First-principles data

compound & space group & case & method & remark & result \\
\hline
cubic cobalt disilicide & #225 & free-standing 0.75 nm thick (110) film, 4 atomic layers thick, top surface covered by an ordered hydrogen overlayer at 5 atoms nm⁻² & r2SCAN & - & adsorbate height h_H measured from the film's topmost atom 0.92 Å; smallest H adatom–Co nearest-neighbour separation 1.62 Å; smallest H adatom–Si nearest-neighbour separation 1.67 Å \\
Rh & Fm-3m & free-standing 0.76 nm thick (100) film, 4 atomic layers, with 6.9 H atoms/nm² adsorbed in an ordered layer on the top face & r2SCAN & magnetic here, unlike the bulk, perhaps spuriously & adsorbate height h_H measured from the film's topmost atom 1.12 Å; smallest H adatom–Rh nearest-neighbour separation 1.75 Å \\
cubic ruthenium aluminide & #221 & free-standing 1.9 nm thick (110) film, 9 atomic layers thick, top surface covered by an ordered hydrogen overlayer at 7.9 atoms nm⁻² & r2SCAN & - & adsorbate height h_H measured from the film's topmost atom 0.97 Å; smallest H adatom–Ru nearest-neighbour separation 1.82 Å; smallest H adatom–Al nearest-neighbour separation 2.06 Å \\
cubic nickel disilicide & #225 & free-standing 0.62 nm thick (111) film, 6-atomic-layer slab, Si-terminated on both sides, unrelaxed spacing of 0.78 Å to the subsurface Ni layer, ordered H adlayer of 8 atoms/nm² on the top surface & r2SCAN & magnetic here, unlike the bulk, perhaps spuriously & adsorbate height h_H measured from the film's topmost atom 1.49 Å; smallest H adatom–Si nearest-neighbour separation 1.49 Å \\
Mo & Im-3m & free-standing 1.1 nm thick (100) film, 7 atomic layers, with 10.1 H atoms/nm² adsorbed in an ordered layer on the top face & r2SCAN & - & adsorbate height h_H measured from the film's topmost atom 1.04 Å; smallest H adatom–Mo nearest-neighbour separation 1.89 Å \\
cubic nickel monoaluminide & #221 & free-standing 1.07 nm thick (111) film, 13 atomic layers, Al-terminated on both sides, ordered H adlayer of 7.1 atoms/nm² on the top surface & r2SCAN & - & adsorbate height h_H measured from the film's topmost atom 0.78 Å; smallest H adatom–Ni nearest-neighbour separation 1.56 Å; smallest H adatom–Al nearest-neighbour separation 1.85 Å \\